First-principles data

r²SCAN run on Sc-Zr-Co-Al compound ScZrCo2Al (Imm2), (001) slab, top layer half a layer of Sc, then Co2Al finished: WF = 3.29 eV
HSE run on Ce(HCO2)3 (R3m), (11-20) surface, ending in O over H, C and O, from the bulk band edges finished: ionization energy = 6.14 eV
HSE run on Bi6O8S (R-3), (01-12) surface, ending in BiO over O, from the bulk band edges finished: ionization energy = 5.16 eV
r²SCAN run on wurtzite GaN, lithium–calcium complex (Li_i–Ca_Ga) finished: binding energy for (Ca_Ga-Li_i)^+ from Ca_Ga^0 + Li_i^+ (isolated defects minus complex) = 0.26 eV, binding energy for (Ca_Ga-Li_i)^0 from Ca_Ga^- + Li_i^+ (isolated defects minus complex) = 0.50 eV
r²SCAN run on Hf3Zr2Fe2 (C2/m), (001) surface, ending in Hf over Fe finished: outward relaxation of surface Hf atoms relative to the slab center = -0.30 angstrom
DD-RSH-CAM run on anosovite-type Ta3N5, native nitrogen interstitial (N_i) finished: ZPL (h⁺ capture at q = 0) = 1.28 eV, reorganisation energy λ for hole capture by a centre of charge 0 = 1.14 eV, mean phonon energy E_ph for capture of a hole by the 0 charge state = 66 meV, lower-bound estimate of the Huang–Rhys parameter S for hole trapping in charge state 0 = 17.2, classical barrier for nonradiative hole capture in charge state 0 = 0.00 eV
r²SCAN with HSE06 band edges run on weberite Ca2Sb2O7 finished: Fermi-level limit for hole doping measured upward from the top of the valence band = 0.97 eV, E_C − E_F at the n-type dopability limit = -0.53 eV
HSE run on lanthanum gadolinium oxide La5Gd3O12 (P1), (001) slab, top layer LaO2, then La2O, from the bulk band edges finished: ionization energy = 5.11 eV
r²SCAN run on niobium vanadium silicide Nb4VSi3 (I4/mcm), (101) slab, top layer Nb, then Si finished: outward relaxation of surface Nb atoms relative to the slab center = -0.31 angstrom
r²SCAN with HSE06 band edges run on yttrium tungsten oxide Y6WO12 (R-3), magnesium-on-yttrium substitution (Mg_Y), in the growth that favours it most (remark: further charges may be stable) finished: formation energy for E_F in the middle of the band gap = 0.84 eV
r²SCAN with HSE06 band edges run on AgMg2GaS4 (I-42m), Ag vacancy, in the growth that favours it most (remark: further charges may be stable) finished: defect formation energy of the +1 charge state for E_F at the valence band edge = 1.56 eV, defect formation energy of the 0 charge state for E_F at the valence band edge = 1.43 eV, defect formation energy of the -1 charge state for E_F at the valence band edge = 2.00 eV
HSE run on Sr5(AsO4)3F (P63/m), (0001) surface, ending in half a plane of Sr over 3 O, from the bulk band edges finished: electron affinity = 0.90 eV